{"compound": "a-InZnO (In:Zn = 5:1)", "system": "In atom (with a share of the trapped electrons; neighbours O at 2.09, 2.11, 2.16 and 2.19 Å; nearest metal Zn at 2.98 Å; 2.12 Å from the defect) at an O vacancy (charge 0; the missing O was bonded to 3 In and 1 Zn; nearest metals In at 2.1 Å, Zn at 2.1 Å, In at 2.1 Å, In at 2.4 Å and In at 3.8 Å)", "method": "r2SCAN", "remark": "not checked against measurements; a learned potential made the glass; it may ionize in a larger cell; with the core hole its sign may differ", "ΔE_B(In 1s, initial state) with respect to the pristine-film In average [eV]": 0.47, "initial-state In 1s core-level binding energy shift relative to the same atom in the defect-free structure [eV]": 0.27}
{"compound": "a-InGaO (In:Ga = 3:1)", "system": "In atom (with a share of the trapped electrons; neighbours O at 2.18, 2.22, 2.24 and 2.26 Å; nearest metal In at 2.94 Å; 1.61 Å from the defect) at an O vacancy (charge 0; the missing O was bonded to 3 In; nearest metals In at 1.6 Å, In at 1.8 Å, In at 2.3 Å, Ga at 3.6 Å and In at 3.8 Å)", "method": "r2SCAN", "remark": "not checked against measurements; a learned potential made the glass; with the core hole its sign may differ", "ΔE_B(In 1s, initial state) with respect to the pristine-film In average [eV]": 0.44, "initial-state In 1s core-level binding energy shift relative to the same atom in the defect-free structure [eV]": 0.58}
{"compound": "amorphous In-Ga-Zn oxide (In:Ga:Zn = 1:3:6)", "system": "In atom (neighbours O at 2.01, 2.03, 2.07 and 2.11 Å; nearest metal Zn at 2.96 Å), defect-free, quenched sample 7", "method": "r2SCAN", "remark": "not checked against measurements; a learned potential made the glass", "ΔE_B(In 1s, initial state) with respect to the pristine-film In average [eV]": 0.32}
{"compound": "amorphous In-Ga-Zn oxide (In:Ga:Zn = 3:1:2)", "system": "In atom (bonded to 6 O and 1 H; to 6 O without the defect; 2.35 Å from the defect) at interstitial H (charge -1; as H on metal; nearest metals Ga at 1.7 Å, In at 1.9 Å, In at 2.3 Å, Zn at 3.2 Å and Ga at 3.5 Å)", "method": "r2SCAN", "remark": "not checked against measurements; a learned potential made the glass; usually not the lowest form at this charge; without the cell's charged background, about 0.2 eV higher per unit of positive charge; with the core hole its sign may differ", "ΔE_B(In 1s, initial state) with respect to the pristine-film In average [eV]": 0.11, "initial-state In 1s core-level binding energy shift relative to the same atom in the defect-free structure [eV]": 0.35}
{"compound": "a-InGaO (In:Ga = 2:1)", "system": "In atom (bonded to 6 O; 2.90 Å from the defect) at interstitial H (charge -1; as a hydroxyl; nearest metals In at 2.6 Å, In at 2.6 Å, In at 2.8 Å, In at 2.9 Å and In at 3.3 Å)", "method": "r2SCAN", "remark": "not checked against measurements; a learned potential made the glass; metals trap two of the electrons, and in HSE06 such forms are almost never as stable as charge +1; without the cell's charged background, about 0.2 eV higher per unit of positive charge; with the core hole its sign may differ", "ΔE_B(In 1s, initial state) with respect to the pristine-film In average [eV]": -0.30, "initial-state In 1s core-level binding energy shift relative to the same atom in the defect-free structure [eV]": 0.05}
{"compound": "amorphous In-Ga oxide (In:Ga = 1:2)", "system": "In atom (with a share of the trapped electrons; neighbours O at 2.13, 2.27, 2.31, 2.46 and 2.53 Å; nearest metal Ga at 2.64 Å; 1.68 Å from the defect) at an O vacancy (charge 0; the missing O was bonded to 2 In and 1 Ga; nearest metals Ga at 1.6 Å, In at 1.7 Å, In at 2.7 Å, In at 2.9 Å and Ga at 3.4 Å)", "method": "r2SCAN", "remark": "not checked against measurements; a learned potential made the glass; with the core hole its sign may differ", "ΔE_B(In 1s, initial state) with respect to the pristine-film In average [eV]": 0.57, "initial-state In 1s core-level binding energy shift relative to the same atom in the defect-free structure [eV]": 0.56}
{"compound": "low-density a-InGaZnO4 (ρ = 5.53 g/cm³)", "system": "In atom (bonded to 5 O; 2.53 Å from the defect) at interstitial H (charge +1; as a hydroxyl; nearest metals In at 2.5 Å, In at 2.6 Å, Ga at 2.9 Å, In at 3.2 Å and In at 3.5 Å)", "method": "r2SCAN", "remark": "not checked against measurements; a learned potential made the glass; without the cell's charged background, about 0.2 eV higher per unit of positive charge; with the core hole its sign may differ", "ΔE_B(In 1s, initial state) with respect to the pristine-film In average [eV]": -0.12, "initial-state In 1s core-level binding energy shift relative to the same atom in the defect-free structure [eV]": 0.32}
{"compound": "amorphous In-Zn oxide (In:Zn = 2:1)", "system": "In atom (bonded to 6 O; 3.98 Å from the defect) at two interstitial H from a split H2 (charge 0; as one H on metal and a hydroxyl; the metals nearest to either H are Zn at 1.8 Å, In at 2.0 Å, Zn at 2.5 Å, In at 2.6 Å and In at 2.6 Å)", "method": "r2SCAN", "remark": "not checked against measurements; a learned potential made the glass; with the core hole its sign may differ", "ΔE_B(In 1s, initial state) with respect to the pristine-film In average [eV]": -0.46, "initial-state In 1s core-level binding energy shift relative to the same atom in the defect-free structure [eV]": -0.05}
{"compound": "amorphous In-Ga-Zn oxide (In:Ga:Zn = 10:1:1)", "system": "In atom (neighbours O at 2.05, 2.09, 2.11, 2.16 and 2.24 Å; nearest metal In at 3.13 Å; 3.68 Å from the defect) at an O vacancy (charge +2; the missing O was bonded to 3 In and 1 Ga; nearest metals Ga at 2.0 Å, In at 2.3 Å, In at 2.4 Å, In at 2.9 Å and In at 3.5 Å)", "method": "r2SCAN", "remark": "not checked against measurements; a learned potential made the glass; includes a lasting rearrangement of the glass; without the cell's charged background, about 0.2 eV higher per unit of positive charge; with the core hole its sign may differ", "ΔE_B(In 1s, initial state) with respect to the pristine-film In average [eV]": 0.00, "initial-state In 1s core-level binding energy shift relative to the same atom in the defect-free structure [eV]": -0.40}
{"compound": "a-InGaO (In:Ga = 1:1)", "system": "In atom (neighbours O at 2.07, 2.10, 2.14, 2.25 and 2.31 Å; nearest metal Ga at 3.28 Å; 3.21 Å from the defect) at an O vacancy (charge +2; the missing O was bonded to 3 In; nearest metals In at 2.7 Å, In at 2.7 Å, Ga at 2.8 Å, In at 2.9 Å and In at 3.2 Å)", "method": "r2SCAN", "remark": "not checked against measurements; a learned potential made the glass; without the cell's charged background, about 0.2 eV higher per unit of positive charge; with the core hole its sign may differ", "ΔE_B(In 1s, initial state) with respect to the pristine-film In average [eV]": 0.67, "initial-state In 1s core-level binding energy shift relative to the same atom in the defect-free structure [eV]": 0.38}
{"compound": "amorphous In-Ga-Zn oxide (In:Ga:Zn = 2:1:2)", "system": "In atom (bonded to 6 O; 2.65 Å from the defect) at interstitial H (charge -1; as a hydroxyl; nearest metals In at 2.6 Å, Zn at 2.6 Å, Zn at 2.6 Å, In at 2.7 Å and In at 2.8 Å)", "method": "r2SCAN", "remark": "not checked against measurements; a learned potential made the glass; it may ionize in a larger cell; metals trap two of the electrons, and in HSE06 such forms are almost never as stable as charge +1; without the cell's charged background, about 0.2 eV higher per unit of positive charge; with the core hole its sign may differ", "ΔE_B(In 1s, initial state) with respect to the pristine-film In average [eV]": -0.16, "initial-state In 1s core-level binding energy shift relative to the same atom in the defect-free structure [eV]": -0.44}
{"compound": "amorphous In-Zn oxide (In:Zn = 1:5)", "system": "In atom (bonded to 5 O; 2.67 Å from the defect) at interstitial H (charge +1; as a hydroxyl; nearest metals Zn at 2.4 Å, Zn at 2.4 Å, Zn at 2.5 Å, Zn at 2.6 Å and Zn at 2.7 Å)", "method": "r2SCAN", "remark": "not checked against measurements; a learned potential made the glass; includes a lasting rearrangement of the glass; without the cell's charged background, about 0.2 eV higher per unit of positive charge; with the core hole its sign may differ", "ΔE_B(In 1s, initial state) with respect to the pristine-film In average [eV]": 0.59, "initial-state In 1s core-level binding energy shift relative to the same atom in the defect-free structure [eV]": 0.21}